Computed values

With PBEsol, we obtain for Sn3PbCl8 (space group Cm) a direction-averaged hole mass mh (harmonic mean) of 1.274 m_e, a Hill-averaged shear modulus GH of 8.06 GPa, a Hill-averaged Young's modulus of 21.16 GPa, a highest phonon frequency at q = 0 for the cell used in the calculation of 210.6 cm^-1, an alloy formation enthalpy from the P21/m parent compounds PbCl2 and SnCl2 of 1.584 meV atom⁻¹ and a Voigt-Reuss-Hill Poisson ratio ν_VRH of 0.314.

Calculations on SnZnSe2 (space group R3m) with LDA (remark: doubtful: the gap is so narrow that the bands may be inverted) yield a direction-averaged hole mass mh (harmonic mean) of 0.257 m_e.